AsCs2CuI6 [Fm-3m, No. 225]
functional: SevenNet-0 (machine-learned potential)
formation energy: -0.84 eV/atom

iron cobalt indium silicide Fe2Co4InSi [R-3m, No. 166]
functional: GGA-PBE
formation energy: -0.15 eV/atom

lead titanium bromide PbTiBr6 [R3, No. 146]
functional: PET-OMat-S+D3(BJ) (machine-learned potential)
formation energy: -1.34 eV/atom

Mg4Se3Te [Cm, No. 8]
functional: GGA-PBEsol
formation energy: -1.11 eV/atom

C15 HfNi2 [Fd-3m]
functional: GGA-PBE
formation energy: -0.48 eV/atom

tantalum ruthenium sulfide TaRuS4 [P2_1/c, No. 14]
functional: MACE-MPA-0 (machine-learned potential)
formation energy: -0.50 eV/atom

thorium disilicide [Fm-3m, No. 225]
functional: GGA-PBEsol
formation energy: 0.21 eV/atom
observed: ThSi2 (phase not stated): formation enthalpy = -41.6 kcal/mol (298 K)

Ag9BiGeIn [P3m1, No. 156]
functional: PET-OMAD-S (machine-learned potential)
formation energy: 0.04 eV/atom

CuFGeP [P4/mmm, No. 123]
functional: PET-MAD-S 1.6 (machine-learned potential)
formation energy: -0.58 eV/atom

S6Se4W5 [Cm, No. 8]
functional: DFT-LDA
remark: doubtful: it includes the strain energy of another functional's geometry
formation energy: -0.85 eV/atom

As2Ni2O8Sr [R-3, No. 148]
functional: PBE+U
formation energy: -1.93 eV/atom

SiO2 [I4/mmm]
functional: TPSS
remark: doubtful: it includes the strain energy of another functional's geometry
formation energy: -2.89 eV/atom
observed: SiO2 (alpha quartz, P3121): formation enthalpy = -3.1471 eV/atom

tungsten phosphide [P-6m2, No. 187]
functional: optB88-vdW
formation energy: -0.35 eV/atom

cubic double perovskite MgO6Sr2Te
functional: MACE-MPA-0 (machine-learned potential)
formation energy: -2.47 eV/atom

silicon carbide [Cm, No. 8]
functional: PET-MAD-S 1.6 (machine-learned potential)
formation energy: 0.33 eV/atom
observed: SiC (phase not stated): formation enthalpy = -65.3 kJ/mol, or -0.338 eV/atom (298 K)

SnCuO2 [P4mm]
functional: DFT-LDA
remark: doubtful: it includes the strain energy of another functional's geometry
formation energy: -1.08 eV/atom

manganese nickel cadmium antimonide Mn2NiCdSb2 [R3m, No. 160]
functional: MACE-MPA-0 (machine-learned potential)
formation energy: 0.07 eV/atom

magnesium lanthanum titanium oxide MgLa2TiO6 [R-3, No. 148]
functional: GGA-PBE
formation energy: -3.28 eV/atom

magnesium zinc oxide Mg3Zn4O7 [R3m, No. 160], R3m order with 14% unlike pairs
functional: PBE+D3
formation energy: -2.01 eV/atom

O6Si2Ti [C2, No. 5]
functional: GGA-PBE
formation energy: -2.87 eV/atom

Ge4HfMn6Si2 [P6/mmm, No. 191]
functional: GGA-PBE
formation energy: -0.34 eV/atom

CGe2 [P3m1, No. 156]
functional: GGA-PBEsol
formation energy: 0.45 eV/atom

calcium mercury phosphide CaHgP [P-62m, No. 189]
functional: MACE-MPA-0 (machine-learned potential)
formation energy: -0.53 eV/atom

Sr2TiNbO6 [I4/m]
functional: GGA-PBEsol
remark: doubtful: it includes the strain energy of another functional's geometry
formation energy: -3.13 eV/atom

GeInSbSe4 [I-4m2, No. 119]
functional: rev-vdW-DF2
formation energy: -0.23 eV/atom

LaNO2Ti [Pmma, No. 51]
functional: SevenNet-0 (machine-learned potential)
formation energy: -2.72 eV/atom

As5In6Sb [P3m1, No. 156]
functional: GGA-PBEsol
formation energy: -0.17 eV/atom

lead zirconium hafnium oxide Pb3ZrHf2O9 [Cmm2, No. 35]
functional: GGA-PBE
formation energy: -2.49 eV/atom

IrAuZn2Ge2 [R3m]
functional: PET-OMat-S (machine-learned potential)
formation energy: -0.16 eV/atom

CGePb2 [P6_3mc, No. 186]
functional: PET-OMat-S (machine-learned potential)
formation energy: 0.98 eV/atom

lanthanum nickel gallium antimonide La2NiGaSb4 [P-4m2, No. 115]
functional: r²SCAN
formation energy: -0.74 eV/atom

tantalum tungsten nitride Ta2WN3 [P-6, No. 174]
functional: PW91
formation energy: -0.79 eV/atom